Computed values

Formula; Space group; Functional; Result
Zr2VPdN; #123; r2SCAN; "ε″ (interband, 3 eV) 12; ε″ (interband, 5 eV) 9.0"
SrPd4Al6; #187; r2SCAN; "ε″ (interband, 0.5 eV) 97; ε″ (interband, 0.75 eV) 79; ε″ (interband, 1 eV) 51; ε″ (interband, 1.25 eV) 31; ε″ (interband, 1.5 eV) 20; ε″ (interband, 2 eV) 12"
Y3ScIn12; #123; r2SCAN; "ε″ (interband, 3 eV) 11; ε″ (interband, 5 eV) 7.2"
La2Zn5Al3; #115; r2SCAN; "ε″ (interband, 3 eV) 14; ε″ (interband, 5 eV) 7.7"
HfNbSi; #139; r2SCAN; "ε″ (interband, 3 eV) 17; ε″ (interband, 5 eV) 11"
La5GeSe4; I4/m; r²SCAN+rVV10; "ε″ (interband, 0.5 eV) 11; ε″ (interband, 0.75 eV) 3.2; ε″ (interband, 1 eV) 1.6; ε″ (interband, 1.25 eV) 1.4; ε″ (interband, 1.5 eV) 3.2; ε″ (interband, 2 eV) 5.5"
6H-CaAlSi; -; r2SCAN; "ε″ (interband, 3 eV) 11; ε″ (interband, 5 eV) 6.8"
Li2ZrP2; #164; r2SCAN; "ε″ (interband, 3 eV) 4.4; ε″ (interband, 5 eV) 9.8"
BaHf2N3; Immm; r2SCAN; "ε″ (interband, 0.5 eV) 2.4; ε″ (interband, 0.75 eV) 2.4; ε″ (interband, 1 eV) 5.1; ε″ (interband, 1.25 eV) 6.5; ε″ (interband, 1.5 eV) 8.5; ε″ (interband, 2 eV) 3.9"
SrMgZn10; #47; r2SCAN; "ε″ (interband, 0.5 eV) 135; ε″ (interband, 0.75 eV) 60; ε″ (interband, 1 eV) 36; ε″ (interband, 1.25 eV) 31; ε″ (interband, 1.5 eV) 31; ε″ (interband, 2 eV) 25"
Tb2Au2In; #127; r2SCAN; "ε″ (interband, 3 eV) 13; ε″ (interband, 5 eV) 5.5"
SbAs; C2/m; r²SCAN+rVV10; "ε″ (interband, 3 eV) 24; ε″ (interband, 5 eV) 9.7"